1. Ti8Ge [P-62m]: r²SCAN density 4.96 g/cm³, energy above competing phases 70 meV/atom, cohesive energy 4.75 eV/atom, states at Fermi level 0.93 per eV per atom
2. W<sub>2</sub>Fe<sub>2</sub>Sr<sub>3</sub>O<sub>12</sub> [R3, rhombohedral]: r2SCAN+U volume 12.7 Å³/atom
3. Mo<sub>4</sub>CuGd<sub>2</sub>KO<sub>16</sub> [C2/c, monoclinic]: r²SCAN computed band gap 1.17 eV
4. SnNi<sub>2</sub>Sc<sub>2</sub>Te [C2, monoclinic]: GGA-PBE volume 19.2 Å³/atom
5. MgLu<sub>2</sub>Se<sub>4</sub> [Fd-3m, cubic], gap: HSE06, wavelength: 589, thickness: 500: r2SCAN+rVV10 with independent particles and HSE06's gap, at 589 nm refractive index at 589 nm, if that lies below the direct gap 2.56, birefringence at 589 nm, if that lies below the direct gap 0.000
6. Pd<sub>2</sub>PbO<sub>2</sub> [C2/c, monoclinic], spin-paired calculation: r²SCAN density 9.82 g/cm³, cohesive energy 3.99 eV/atom, states at Fermi level 0.10 per eV per atom
7. AlLuSrO<sub>4</sub> [C2/m, monoclinic]: r²SCAN formation energy -3.42 eV/atom
8. Mn<sub>3</sub>Sr<sub>4</sub>O<sub>9</sub> [Imm2, orthorhombic]: r2SCAN+U volume 13.2 Å³/atom
9. CrMgRb<sub>2</sub>F<sub>6</sub> [Cmmm, orthorhombic]: r2SCAN+U computed band gap 2.22 eV
10. Mn<sub>6</sub>P<sub>2</sub>Se<sub>3</sub> [R3m, rhombohedral]: r2SCAN+rVV10 largest atomic moment 4.23 μB, magnetisation 0.00 T, size of the spin polarisation at Fermi level 94 %
11. Ba2La2Cu2ZnSiO10 [Fmm2]: a study of an altermagnet's splitting in HSE06 (with r2SCAN's k-mesh correction) (remark: from a coarse k-mesh) mean altermagnetic splitting in HSE06 0.108 eV
12. Y2MnCrO6 [P21/c]: r2SCAN+U density 5.68 g/cm³, energy above competing phases 6 meV/atom